According to PBEsol, the vacancy–B complex (Vac_V–Bᵢ) in hexagonal VSi₂ (vanadium disilicide) [P6₂22] (in a hole beside the vacant site) (remark: not checked against measurements) has a formation energy relative to that of off-center B on V's site of -0.62 eV, a relative formation energy of B (most stable site = 0) under extreme V-rich conditions, at which a native defect forms at no energy cost of 4.12 eV, a relative formation energy of B (most stable site = 0) under extreme Si-rich conditions, at which a native defect forms at no energy cost of 0.00 eV and a formation energy relative to the most stable B site, at the midpoint of the chemical potential range of 1.47 eV.